DFT results

| crystal | symmetry | theory | atomic volume [Å³/atom] |
|---|---|---|---|
| NaLiRa2Ag2As4 | C222 | DFT (r2SCAN) | 24.6 |
| iridium(III) sulfide | Pbcn, orthorhombic | DFT (r2SCAN) | 15.9 |